First-principles data

According to r2SCAN meta-GGA, Ge at the Σ11 (113)[1-10] STGB in bcc Mo (lowest-energy site, one solute atom per 0.99 nm²) has a shortest Ge-Mo distance from the solute of 2.52 Å, a Bader charge of the Ge solute of -0.73 e and a Voronoi volume of the Ge solute of 14.6 Å³. At the r2SCAN meta-GGA level, germanium segregated at the Mo(110)∥Si-terminated 3C-SiC(111) coincidence interface (energetically preferred site, 0.84 nm² of interface per solute atom, 6:5 surface cells matched at 19.5°, mismatch strain of 2.3% and 0.2% taken up by SiC) (remark: an idealized interface, with no sites tried inside the SiC) shows a shortest Ge-Mo distance from the solute of 2.50 Å, a Bader charge of the Ge solute of -0.65 e, a Hirshfeld magnetic moment of the Ge solute of 0.00 μB and a Voronoi volume of the Ge solute of 15.9 Å³.